fluorinated α-Al2O3(0001), θ(F) = 15.3 nm⁻², ligand transfer F* + TaCl5 → Cl* + TaFCl4, which hands Cl to a top Al atom (originally bonded to 3 O and 3 F), 1.37 nm² surface cell
functional: transition-state theory on RPBE//r²SCAN+rVV10
remark: r2SCAN+rVV10 missed its lab check on barriers; a lower path may exist; a surface atom is also pulled from its site
log10(rate/s⁻¹) per free site, from the gas at 1 Torr and 150 °C: -30.4
log10(rate/s⁻¹) per free site, from the gas at 1 Torr and 250 °C: -24.4
log10(rate/s⁻¹) per free site, from the gas at 1 Torr and 350 °C: -20.3

amorphous Si3N4 functionalized with NH2 (4.3/nm²) and NH (4.3/nm²), etch step (*N)3Si(OH) + H2O(g) → (*N)2Si(OH)2 + *NH (H2O breaking the Si-N back bond), site: Si, initial bonds: O 1.65 Å, N 1.73 Å, N 1.78 Å, N 1.79 Å, bond broken: 1.79 Å, cell area: 1.16 nm²
functional: transition-state theory on r²SCAN+rVV10
remark: this method missed its lab check on barriers; its edge-sharing tetrahedra may be unusually reactive; one patch of a glass that a learned potential made; one site of one small amorphous model; the surface is metastable, as it has a lower form
log10(r/s⁻¹) for barrier crossing per vacant site from the gas at 1 Torr and 250 °C: -0.5
log10(r/s⁻¹) for barrier crossing per vacant site from the gas at 1 Torr and 600 °C: 0.1
log base 10 of the per-second reaction rate constant of the adsorbed species at 25 °C: -3.5
log base 10 of the per-second reaction rate constant of the adsorbed species at 250 °C: 3.3
log base 10 of the per-second reaction rate constant of the adsorbed species at 600 °C: 6.9